Calculated properties

| formula | system | theory | remark | zero-point correction to the forward barrier (with hydrogen) [eV] | zero-point correction to the forward barrier (with deuterium) [eV] | zero-point correction to the reverse barrier (with hydrogen) [eV] | zero-point correction to the reverse barrier (with deuterium) [eV] | zero-point correction to the reaction energy (with hydrogen) [eV] | zero-point correction to the reaction energy (with deuterium) [eV] |
|---|---|---|---|---|---|---|---|---|---|
| threefold-coordinated C atom (Si_3≡C•) near the interface of SiO2 on polar 4H-SiC faces | 0.8 Å into the 4H-SiC from interface 2, the C face, (000-1), of 4H-SiC against SiO2, total charge 0, reaction: among the atoms of C• + HCl, a step that breaks Cl-H and forms Si-Cl and O-H | DFT-r2SCAN | one path at one site in one model; a more direct path may be much lower; only H's modes are counted; not checked against measurements | -0.048 | -0.034 | -0.134 | -0.095 | 0.086 | 0.061 |
| O vacancy near the interface of nitrided SiO2 on Si(001) | 0.2 Å into the amorphous SiO2 from interface 1, total charge 0, reaction: Si-Si + H2 → Si-H + H-Si | DFT-r2SCAN | one path at one site in one model; an end point may not be fully relaxed; only H's modes are counted; not checked against measurements | -0.120 | -0.085 | -0.186 | -0.131 | 0.066 | 0.047 |
| O vacancy in the vicinity of the a-InGaZn4O7/a-HfO2 interface | 1.8 Å into the amorphous InGaZn4O7 from interface 1, total charge +1, reaction: H in the O vacancy → the vacancy + H on a nearby anion | DFT-r2SCAN | one path at one site in one model; the products have a lower arrangement; only H's modes are counted; not checked against measurements | -0.065 | -0.046 | -0.160 | -0.113 | 0.095 | 0.067 |
| a regular O atom near the interface of amorphous HfO2 on amorphous InGa3Zn2O8 | 2.6 Å into the amorphous InGa3Zn2O8 from interface 2, total charge +1, reaction: O-H → H on another O, sought towards the channel's middle | DFT-r2SCAN | one path at one site in one model; only H's modes are counted, with one too many at the saddle; not checked against measurements | -0.101 | -0.072 | -0.086 | -0.061 | -0.016 | -0.011 |
| Si DB backed by three Si atoms near the Si(001)/HfSiO4 interface | 0.6 Å into the Si from interface 1, the upper (001) face of Si against HfSiO4, total charge 0, reaction: Si• + HF → Si-F + H | DFT-r2SCAN | one path at one site in one model; the released atom ends up bonded, not free; more than one step, with one saddle converged; only H's modes are counted; not checked against measurements | -0.177 | -0.125 | 0.019 | 0.014 | -0.196 | -0.139 |
| threefold-coordinated Si with a dangling bond and three Si neighbours near the interface of SiO2 with Si0.75Ge0.25(001) pseudomorphically strained to Si | 0.8 Å into the Si0.75Ge0.25 from interface 2, total charge 0, reaction: Si-H → bare Si + H on a nearby anion | DFT-r2SCAN | one path at one site in one model; the end is hardly a minimum; only H's modes are counted, with one too many at the saddle; the same calculation in HSE06 missed its lab check | -0.028 | -0.020 | -0.084 | -0.059 | 0.056 | 0.040 |
| As dangling bond (back-bonded to two Ga and one In) near the Al2O3/In0.5Ga0.5As(110) interface | 1.1 Å into the In0.5Ga0.5As from interface 2, the lower (110) face of In0.5Ga0.5As against Al2O3, total charge +1, reaction: As-H + H in a bond of the channel → bare As + H2 | DFT-r2SCAN | one path at one site in one model; the bonds that change differ from those named; the products have a lower arrangement; only H's modes are counted; not checked against measurements | -0.060 | -0.042 | -0.093 | -0.066 | 0.033 | 0.023 |